* (2×2)-O/Ru(0001) (0.25 ML, hcp hollow), surface Ru atom (bonded to H, O and 9 Ru; 1.1 Å below the adsorbate-free surface's top heavy atom; one of 3 alike) beside reacted HCl (split into Cl (on Ru) and H (on Ru)), coverage 0.99 per nm²: r2SCAN on r2SCAN+rVV10 geometries (remark: other products may be lower) Bader charge of Ru (ground state) 0.30 e, Bader charge of Ru (with the core hole, counting its charge) -0.03 e
* clean RuAl(110) slab, surface Ru atom (bonded to 6 Al and 4 Ru, and to C of the adsorbate; 0.1 Å above the adsorbate-free surface's top heavy atom; Ru-Al 2.53 to 2.67 Å, Ru-Ru 2.93 to 3.08 Å, Ru-adsorbate C 1.87 Å) beside reacted W(CO)6 (split into C4O4W (on Al and Ru) and 2 × CO (on Ru)), coverage 1.00 per nm²: r2SCAN on r2SCAN+rVV10 geometries (remark: other products may be lower) Bader charge of Ru (ground state) -1.58 e, Bader charge of Ru (with the core hole, counting its charge) -1.52 e